r2SCAN run on Li2Cs2SiO4 in P-1 finished: mean atomic volume = 16.0 A^3/atom
r2SCAN+D3(BJ) run on Ga2SeS in R3m, sheet, 4 layers finished: cleavage energy E_cl = 0.28 J m-2
r2SCAN+D3(BJ) run on TiZrHfTe6 in Cm, freestanding sheet, N = 2 layers finished: DOS near E_F (about ±0.2 eV) = 0.276 states/eV per atom
PBEsol run on SiO2 in P1, Nb substituting for Si (site 2 of 4), 1 in 16 (remark: doubtful) finished: largest single-site spin moment (m_max) = 0.435 μ_B
r2SCAN+D3(BJ)-ATM run on ZnRu2W in P4/mmm finished: mean atomic volume = 14.0 A^3/atom
HSE06 run on Sn3GeRuP4 in P1 finished: mean atomic volume = 20.8 A^3/atom
rVV10 run on Sn3GeS4Se4 in Pm finished: shear modulus (VRH average) = 18.20 GPa, Young's modulus (Voigt–Reuss–Hill average) = 46.72 GPa, Poisson's ratio from the Hill-averaged bulk and shear moduli = 0.283
SevenNet-l3i5 (machine-learned potential) run on Au3Pd12Sb in P4/mmm, neutral Au-site vacancy (V_Au) (site 1 of 2), 32-atom supercell, elemental reference states finished: energy of formation = 1.39 eV
optB88-vdW run on ZrPbO3 in Pbam (remark: doubtful: it includes the strain energy of another functional's geometry) finished: formation energy per atom = -2.82 eV atom⁻¹
PBEsol run on Y2ScN3 in Cmc21, neutral H interstitial, 36-atom cell, from the pure elements finished: energy of formation = 0.75 eV
rev-vdW-DF2 run on HfNi2Si2 in I4/mmm, Ag substituting for Hf, 1 in 5 (remark: doubtful: it includes the strain energy of another functional's geometry) finished: substitution energy = 3.50 eV
PBEsol run on NbZr2Hf2N5 in I4mm, substitutional P on the N site (P_N) (next to 4 Hf and 2 Zr), 1/25 substitution finished: DOS near E_F (about ±0.4 eV) = 0.320 states/eV per atom